Task: estimate the WC result for LaFe in R-3m.
Answer: DOS within ~0.2 eV of EF 0.993 states/eV per atom, mean Fermi speed 2.745 10⁵ m/s, spin polarization around the Fermi energy -1.97 % and largest local magnetic moment (spin contribution) 1.219 Bohr magnetons

Task: estimate the hybrid DFT (HSE06) result for a (11-20)-oriented surface of HgZn3S4 in P3m1 (7.7-Å-thick slab).
Answer: average nearest-neighbor distance 2.313 angstrom, vertical distance between the film's topmost and bottommost nuclei 6.765 angstrom and smallest interatomic separation 2.253 angstrom

Task: estimate the DFT (LDA) result for Hf3ZrO in Pm-3m.
Answer: DOS within ~0.4 eV of EF 0.739 states/eV per atom

Task: estimate the rev-vdW-DF2 result for the (100) surface of CoPt3Ni2 in C2/m (6.5 Å film).
Answer: net magnetization 0.8 μB/atom

Task: estimate the MS1 result for a (010)-oriented surface of Mg2Zn2Se3Te in Cm (8.3-Å-thick slab).
Answer: E_vac − E_CBM 3.3 eV

Q: What does DFT (r2SCAN) give for the (010) surface of Ti6MoCo5 in Cmmm (12.5 Å film)?
A: The surface energy is 2.1 J/m².

Q: What does DFT-PBEsol give for a Cl substitutional on Se (ClSe) in Hf4SnC2Se in P-6m2 (on 1 of 4 sublattice sites)?
A: The DOS within ~0.4 eV of EF is 0.299 states/eV per atom.

Task: estimate the DFT (LDA) result for a (110)-oriented surface of L21 ZrPd2In (6.9-Å-thick slab) (remark: doubtful: the k-mesh, or the interpolation on it, may be too coarse).
Answer: DOS within ~0.2 eV of EF 0.577 states/eV per atom

Q: What does DFT-PBEsol give for the (010) surface of Ca2N2S in C2/c (5.8 Å film)?
A: The work function is 3.1 eV.

Task: estimate the DFT (LDA) result for NpH2 in Fm-3m (remark: not the ground state).
Answer: elastic modulus C44 24.97 GPa, largest local magnetic moment (spin contribution) 2.820 Bohr magnetons, Poisson's ratio νH in the Hill approximation 0.431, vL (polycrystal) 2.967 km/s, S-wave velocity of the polycrystalline material 1.033 km/s and elastic Debye temperature θD 157.2 K

Q: What does BEEF-vdW give for VSn3SSe7 in Cm?
A: The net magnetization is 0.1 μB/atom.

Task: estimate the DFT-PBEsol result for a Sc substitutional on Ti (ScTi) in Gd2Ti2O7 in Fd-3m (on 1 of 8 sublattice sites).
Answer: energy of substitution 1.4 eV

Q: What does rVV10 give for a 2D sheet of Co2NiTe6 in P-31m (1 monolayer) (remark: doubtful: the k-mesh, or the interpolation on it, may be too coarse)?
A: The DOS within ~0.2 eV of EF is 0.472 states/eV per atom.

Q: What does DFT (r2SCAN) give for a (100)-oriented surface of CaNiPN in P4/nmm (5.4-Å-thick slab)?
A: The surface energy is 1.4 J/m².

Q: What does hybrid DFT (HSE06) give for a (110)-oriented surface of IrNiCuAl in F-43m (6.2-Å-thick slab)?
A: The DOS within ~0.2 eV of EF is 0.484 states/eV per atom.

Task: estimate the PET-OMat-S+D3(BJ) (machine-learned potential) result for Ti2Au2AlTl in P-4m2.
Answer: V/N 20 Å³ per atom

Task: estimate the DFT (r2SCAN) result for a neutral Fe-on-P antisite (FeP) in ScFe2CP in Cmcm (30-atom simulation cell).
Answer: mean outward NN displacement Δr around the defect -0.011 angstrom and maximum displacement of a host atom from its unrelaxed position 0.055 angstrom

Task: estimate the BEEF-vdW result for a (001)-oriented surface of GeSi5 in P2_1/m (H-terminated 9.5 Å slab) (remark: doubtful: it includes the strain energy of another functional's geometry).
Answer: surface energy referenced to the bulk and molecular H2 0.233 J/m²

Task: estimate the EAM (force field) result for Co3Cu4Ni in Pm.
Answer: polycrystalline shear modulus in the Voigt-Reuss-Hill approximation 64.66 GPa, Hill-averaged Young's modulus 168.3 GPa, frequency of the highest optical mode at Γ in the computed cell 301.4 cm⁻¹, alloy formation enthalpy from the P2/m parent compounds Co3Ni5 and Co3Cu5 5.168 meV atom⁻¹, Poisson's ratio νH in the Hill approximation 0.302 and vL (polycrystal) 5.057 km/s

Task: estimate the TPSSh result for NaGeBiTe3 in P3m1.
Answer: calculated largest energy gap near the Fermi level 1.353 eV and calculated E_LUMO − E_HOMO 1.353 eV

Q: What does DFT (r2SCAN) give for the (101) surface of Ti4CoGe3 in I4/mcm (6.6 Å film)?
A: The work function is 4.0 eV.

Task: estimate the DFT (r2SCAN) result for BaPbCa2Te4 in P4/mmm.
Answer: alloy formation enthalpy from the P4/mmm parent compounds BaCaTe2 and PbCaTe2 18.06 meV atom⁻¹

Q: What does hybrid DFT (HSE06) give for a (001)-oriented surface of K2HgSnSe4 in I-42m (10.4-Å-thick slab)?
A: The calculated minimum vertical band gap is 0.632 eV.

Q: What does MACE-MPA-0 (machine-learned potential) give for a neutral Cu vacancy (VCu) (6-fold site) in Y3Cu7Zn2 in C2/m (36-atom cell, chemical potentials of the pure elements)?
A: The E_form is 1.5 eV.